Within r2SCAN, PtCdSn (Pnma) is found to have a volume per atom of 20.4 A^3/atom. Within r2SCAN, RbGaO2 (I-42d) is found to have a high-frequency relative permittivity of 3.05, a lowest optical phonon frequency at Γ of 85 cm-1 and a highest zone-centre phonon wavenumber with the longitudinal-optical (LO) correction of 797 cm-1.